Calculated properties

With DD-RSH-CAM, we obtain for vanadium replacing Ge in triclinic ordered GeSe0.75S0.25 (#2) (at the 2i position of the ordered alloy, a site surrounded by 1 S and 2 Se atoms at 2.53 Å on average) (remark: this method missed its lab check) a sole stable charge state of 0.00 e.

With r2SCAN+rVV10 with HSE06 band edges, we obtain for Ar at an interstitial site in 3R-molybdenum disulphide (#160) (remark: a lower state may be missing) a sole stable charge state of 0.00 e.

Calculations on Ce replacing In in indium(III) phosphide (InP) with HSE06 (remark: not checked against measurements) yield a sole stable charge state of 0.00 e.

With r2SCAN+rVV10 with HSE06 band edges, we obtain for Sc replacing Bi in paraguanajuatite (bismuth(III) selenide) (remark: this method missed its lab check) a sole stable charge state of 0.00 e.

With r2SCAN with HSE06 band edges, we obtain for Bi replacing P in zinc-blende boron phosphide a sole stable charge state of 0.00 e.

With HSE06, we obtain for Se replacing Te in rhombohedral bismuth(III) telluride (#166) (substitutional site 3a, coordination number 6 with Bi ligands, mean bond length at the site 3.27 Å) (remark: this method missed its lab check) a sole stable charge state of 0.00 e.

With HSE06, we obtain for Er replacing Ga in α-gallium(III) oxide (#167) (remark: a further charge may be stable) a sole stable charge state of 0.00 e.

With DD-RSH-CAM, we obtain for W on Sb's site in BiSbTe3 (P2/m) (an ordered alloy) (remark: a further charge may be stable; this method missed its lab check) a sole stable charge state of 0.00 e.

Calculations on Bi replacing Sb in cubic ordered AlSb0.75As0.25 (#215) (alloy with ordered site occupancies) with DD-RSH-CAM yield a sole stable charge state of 0.00 e.

With DD-RSH-CAM, we obtain for Ar at an interstitial site in cubic ordered Mg0.125Zn0.875Se (#216) (alloy with ordered site occupancies) (remark: a lower state may be missing; this method missed its lab check) a sole stable charge state of 0.00 e.

With HSE06, we obtain for Na at an interstitial site in stibnite antimony sulfide (remark: the carriers may be the host's own; a lower state may be missing; a further charge may be stable; this method missed its lab check) a sole stable charge state of 1 e.

With HSE06, we obtain for Y replacing Sc in bixbyite scandia (substitutional on Wyckoff letter d (multiplicity 24), surrounded by 6 oxygen atoms averaging 2.12 Å away) (remark: a further charge may be stable) a sole stable charge state of 0.00 e.

With DD-RSH-CAM, we obtain for N replacing As in cubic ordered Ga0.875Al0.125As (#216) (site 16e of an ordered alloy, neighbours 1×Al and 3×Ga, ⟨d⟩ = 2.45 Å) a sole stable charge state of 0.00 e.

With DD-RSH-CAM, we obtain for Y on In's site in InAl3As4 (P-43m) (an ordered alloy) a sole stable charge state of 0.00 e.

With DD-RSH-CAM, we obtain for Gd replacing In in cubic ordered In0.75Al0.25As (#215) (alloy with ordered site occupancies) a sole stable charge state of 0.00 e.